{"compound": "Cu2O", "space_group": "Pn-3m", "system": "(110) surface, ending in half a plane of Cu over CuO", "method": "DFT-r2SCAN", "Δz of surface Cu (positive away from the slab center) [angstrom]": -0.95}
{"compound": "Rb2MnCl4", "space_group": "I4/mmm", "system": "(110) surface, ending in half a plane of Cl over Rb2MnCl2", "method": "r2SCAN+U+rVV10", "Δz of surface Cl (positive away from the slab center) [angstrom]": -0.14}
{"compound": "hexagonal SrNiO3", "space_group": "P63/mmc", "system": "(10-10) surface, ending in Sr over O", "method": "r2SCAN+U", "Δz of surface Sr (positive away from the slab center) [angstrom]": -0.25}
{"compound": "orthorhombic Pr2Ni2Sn(001) slab", "space_group": "Immm", "system": "top layer Pr, then Ni2Sn", "method": "DFT-r2SCAN", "Δz of surface Pr (positive away from the slab center) [angstrom]": -0.17}
{"compound": "tetragonal Cs2PdI2Br4(112) slab", "space_group": "I4/mmm", "system": "top layer Br, then I", "method": "r2SCAN+rVV10", "Δz of surface Br (positive away from the slab center) [angstrom]": 0.00}
{"compound": "YPdPt2", "space_group": "P4/mmm", "system": "(100) surface, ending in half a plane of PdPt over YPt", "method": "DFT-r2SCAN", "Δz of surface Pd (positive away from the slab center) [angstrom]": -0.19, "Δz of surface Pt (positive away from the slab center) [angstrom]": -0.28}
{"compound": "orthorhombic La5N4F(001) slab", "space_group": "Immm", "system": "top layer a half layer of LaF, then N", "method": "DFT-r2SCAN", "Δz of surface La (positive away from the slab center) [angstrom]": -0.26, "Δz of surface F (positive away from the slab center) [angstrom]": -0.22}
{"compound": "trigonal Cs2TcF6(01-11) slab", "space_group": "P-3m1", "system": "top layer 2 F, then F", "method": "DFT-r2SCAN", "Δz of surface F (positive away from the slab center) [angstrom]": -0.08}
{"compound": "orthorhombic EuCuIn4(001) slab", "space_group": "Cmcm", "system": "top layer a half layer of In, then In and EuCuIn", "method": "DFT-r2SCAN", "Δz of surface In (positive away from the slab center) [angstrom]": -0.31}
{"compound": "L12 Pd3Sn(110) slab", "system": "top layer a half layer of PdSn, then 2 Pd", "method": "DFT-r2SCAN", "Δz of surface Pd (positive away from the slab center) [angstrom]": -0.11, "Δz of surface Sn (positive away from the slab center) [angstrom]": -0.20}
{"compound": "cubic double perovskite Ba2YBiO6(111) slab", "system": "top layer a half layer of Bi, then BaO3", "method": "DFT-r2SCAN", "Δz of surface Bi (positive away from the slab center) [angstrom]": -0.05}
{"compound": "hexagonal Ba2InAlO5(10-10) slab", "space_group": "P6_3/mmc", "system": "top layer a half layer of O, then Ba3In2O2, 4 O and Ba2Al4O4", "method": "DFT-r2SCAN", "Δz of surface O (positive away from the slab center) [angstrom]": 0.54}